Within DFT-PBEsol, Ni at the fcc Cu Σ7(111) twist grain boundary (one solute atom per 1.16 nm²) (remark: the same calculation in r2SCAN missed its lab check) is found to have a segregation energy from a substitutional site in bulk Cu (negative if bound) (most stable site) of 0.02 eV.